orthorhombic SrGaAs (space group Pnma, No. 62), 600 K
functional: r2SCAN+rVV10
remark: metallic, and in good metals electrons carry most of the heat; the lattice part leaves out scattering by electrons, so may be too high
lattice thermal conductivity: 1.6 W/(m K)
isotopically pure lattice thermal conductivity: 1.6 W/(m K)
lattice thermal conductivity in 100 nm grains: 1.3 W/(m K)
lattice thermal diffusivity: 1.0 mm²/s
isochoric heat capacity: 1.60 MJ/(m³ K)
heat capacity weighted anharmonic linewidth percent of frequency: 3.8

orthorhombic arsenic pentasulfide (space group Fdd2, No. 43)
functional: r2SCAN
remark: signs depend on the cell's orientation
second-harmonic coefficient (d31): 10.4 pm/V
second-harmonic coefficient (d33): -0.83 pm/V
second-harmonic coefficient (d32): 0.07 pm/V

monoclinic Ga₂TiO₅ (space group C2/c, No. 15)
functional: r2SCAN
energy above hull: 64 meV/atom
cohesive energy: 5.56 eV/atom
density: 5.48 g/cm³

CuMgCr4Se8 (space group F-43m), at 300 K
functional: r2SCAN
median free path (heat carriers): 97 nm
median speed (heat carriers): 2.1 km/s
median lifetime (heat carriers): 32 ps